At the PBE level, the (100) surface plane of tetragonal Fe2CoNi (I4/mmm, No. 139) (7.3 Å thick) shows a ⟨dNN⟩ of 2.478 Å, a slab thickness between the outermost nuclei of 5.472 Å and a minimum distance between any two atoms of 2.467 Å.
At the PBEsol level, the (100) surface plane of B27 TiSi (9.7 Å thick) shows a ⟨dNN⟩ of 2.441 Å, a slab thickness between the outermost nuclei of 8.069 Å and a minimum distance between any two atoms of 2.367 Å.
At the PBEsol level, the (001) surface of rock-salt NaCl (Fm-3m) (11.2 Å film) shows a ⟨dNN⟩ of 2.779 Å, a slab thickness between the outermost nuclei of 8.497 Å and a minimum distance between any two atoms of 2.759 Å.
At the PBEsol level, the (0001) surface plane of C40 NbSi2 (P6_222, No. 180) (6.6 Å thick) shows a ⟨dNN⟩ of 2.582 Å, a slab thickness between the outermost nuclei of 4.460 Å and a minimum distance between any two atoms of 2.553 Å.
At the PBE level, the (10-10) surface of PtTe2 (P-3m1) (7.0 Å film) shows a ⟨dNN⟩ of 2.669 Å, a slab thickness between the outermost nuclei of 5.411 Å and a minimum distance between any two atoms of 2.668 Å.
At the PBE level, the (11-20) surface of InAlN2 (R3m) (5.0 Å film) shows a ⟨dNN⟩ of 1.910 Å, a slab thickness between the outermost nuclei of 3.670 Å and a minimum distance between any two atoms of 1.821 Å.
At the PBE level, the (11-20) surface of WAlN2 (P3m1) (4.5 Å film) shows a ⟨dNN⟩ of 1.879 Å, a slab thickness between the outermost nuclei of 3.245 Å and a minimum distance between any two atoms of 1.838 Å.
At the PBEsol level, the (010) surface plane of monoclinic KY2AgO4 (C2/m, No. 12) (6.8 Å thick) shows a ⟨dNN⟩ of 2.128 Å, a slab thickness between the outermost nuclei of 7.642 Å and a minimum distance between any two atoms of 2.040 Å.
According to PBEsol, the (010) surface of MgCdZnO3 (Cm) (6.6 Å film) has a ⟨dNN⟩ of 1.940 Å, a slab thickness between the outermost nuclei of 5.118 Å and a minimum distance between any two atoms of 1.845 Å.
At the PBE+D3(BJ) level, a sheet of LiGaCl4 (C2/m) (3 layers) shows a ⟨dNN⟩ of 2.382 Å, a geometric thickness (center to center of the outermost atoms) of 14.45 Å and an average interlayer distance d of 5.827 Å.
At the PBE level, the (0001) surface plane of hexagonal WSi2 (P6_422, No. 181) (8.9 Å thick) shows a ⟨dNN⟩ of 2.497 Å, a slab thickness between the outermost nuclei of 6.779 Å and a minimum distance between any two atoms of 2.437 Å.
At the PBEsol level, the (010) surface plane of monoclinic InAl3As4 (Cm, No. 8) (6.1 Å thick) shows a ⟨dNN⟩ of 2.460 Å, a slab thickness between the outermost nuclei of 4.708 Å and a minimum distance between any two atoms of 2.411 Å.
According to PBE, the (11-20) surface plane of rhombohedral GeSiCSn (R3m, No. 160) (5.7 Å thick) has a ⟨dNN⟩ of 2.062 Å, a slab thickness between the outermost nuclei of 4.750 Å and a minimum distance between any two atoms of 1.777 Å.
According to PBE+D3(BJ), a two-dimensional crystal of black As (thickness of 2 layers) has a ⟨dNN⟩ of 2.477 Å, a geometric thickness (center to center of the outermost atoms) of 7.816 Å and an average interlayer distance d of 5.395 Å.
According to PBEsol, the (11-20) surface plane of rhombohedral Ca2N (R-3m, No. 166) (3.6 Å thick) has a ⟨dNN⟩ of 2.182 Å, a slab thickness between the outermost nuclei of 1.903 Å and a minimum distance between any two atoms of 2.182 Å.
According to PBE, the (11-20) surface plane of rhombohedral CoPtSi4 (R-3m, No. 166) (7.8 Å thick) has a ⟨dNN⟩ of 2.349 Å, a slab thickness between the outermost nuclei of 6.097 Å and a minimum distance between any two atoms of 2.287 Å.
At the PBEsol level, the (100) surface plane of tetragonal CeFeCoGe2 (I-4m2, No. 119) (8.0 Å thick) (remark: doubtful) shows a ⟨dNN⟩ of 2.322 Å, a slab thickness between the outermost nuclei of 6.513 Å and a minimum distance between any two atoms of 2.247 Å.
At the PBEsol level, a (001) slab of NiB (thickness ~9 Å, P replacing the outermost B atoms) shows a ⟨dNN⟩ of 2.001 Å, a geometric thickness (center to center of the outermost atoms) of 8.435 Å and a distance from a substituted site to the nearest host atom in the film of 2.190 Å.
According to LDA, the (110) surface plane of cubic ZnSe (9.8 Å thick) has a ⟨dNN⟩ of 2.371 Å, a slab thickness between the outermost nuclei of 8.195 Å and a minimum distance between any two atoms of 2.345 Å.
According to PBEsol, the (010) surface plane of orthorhombic ScInN2 (Pmmn, No. 59) (4.6 Å thick) has a ⟨dNN⟩ of 2.202 Å, a slab thickness between the outermost nuclei of 2.412 Å and a minimum distance between any two atoms of 2.130 Å.
According to LDA, the (001) surface plane of cubic NbC (8.9 Å thick) has a ⟨dNN⟩ of 2.123 Å, a slab thickness between the outermost nuclei of 6.705 Å and a minimum distance between any two atoms of 2.031 Å.
According to PBE, the (11-20) surface plane of rhombohedral LiGaSe2 (R3m, No. 160) (12.2 Å thick) has a ⟨dNN⟩ of 2.393 Å, a slab thickness between the outermost nuclei of 11.30 Å and a minimum distance between any two atoms of 2.284 Å.
At the PBE level, the (11-20) surface of CGeSi6 (P3m1) (7.4 Å film) shows a ⟨dNN⟩ of 2.170 Å, a slab thickness between the outermost nuclei of 6.425 Å and a minimum distance between any two atoms of 1.805 Å.
At the PBE level, the (11-20) surface plane of rhombohedral Mg2PBr (R3m, No. 160) (4.2 Å thick) shows a ⟨dNN⟩ of 2.449 Å, a slab thickness between the outermost nuclei of 2.865 Å and a minimum distance between any two atoms of 2.383 Å.
According to PBE, the (010) surface plane of orthorhombic TaNbN2 (Pmc2_1, No. 26) (17.2 Å thick) has a ⟨dNN⟩ of 2.029 Å, a slab thickness between the outermost nuclei of 15.63 Å and a minimum distance between any two atoms of 1.964 Å.
According to PBEsol, the (010) surface of Zn2SO (Cm) (15.6 Å film) has a ⟨dNN⟩ of 2.035 Å, a slab thickness between the outermost nuclei of 14.85 Å and a minimum distance between any two atoms of 1.868 Å.
According to PBEsol, the (10-10) surface plane of trigonal Ba2TiNbS6 (P-3m1, No. 164) (5.8 Å thick) has a ⟨dNN⟩ of 2.567 Å, a slab thickness between the outermost nuclei of 3.922 Å and a minimum distance between any two atoms of 2.406 Å.
According to PBE, the (100) surface of Ta2WMo2 (C2/m) (6.5 Å film) has a ⟨dNN⟩ of 2.645 Å, a slab thickness between the outermost nuclei of 4.913 Å and a minimum distance between any two atoms of 2.594 Å.
According to PBEsol, the (001) surface plane of bcc Fe (Im-3m, No. 229) (5.6 Å thick) (remark: doubtful) has a ⟨dNN⟩ of 2.407 Å and a minimum distance between any two atoms of 2.407 Å.
At the PBE level, a (11-20) slab of Rh (thickness ~8 Å, Co replacing the outermost Rh atoms) shows a ⟨dNN⟩ of 2.495 Å, a geometric thickness (center to center of the outermost atoms) of 6.321 Å and a distance from a substituted site to the nearest host atom in the film of 2.494 Å.
At the r2SCAN level, the (001) surface plane of tetragonal PbF2 (P4_12_12, No. 92) (12.1 Å thick) shows a ⟨dNN⟩ of 2.288 Å, a slab thickness between the outermost nuclei of 10.66 Å and a minimum distance between any two atoms of 2.257 Å.
At the PBEsol level, the (100) surface of LaSi2NbO8 (I-4m2) (6.9 Å film) shows a ⟨dNN⟩ of 1.730 Å, a slab thickness between the outermost nuclei of 5.992 Å and a minimum distance between any two atoms of 1.581 Å.